| compound | method | work of separation [J/m^2] | shortest interfacial contact distance [Å] | interface dipole Δ [eV] |
|---|---|---|---|---|
| Na2HgO2(001) [I4/mmm]/Bi2Ti4O11(100) [C2/c] junction | r2SCAN+rVV10 | 0.38 | 2.22 | -1.23 |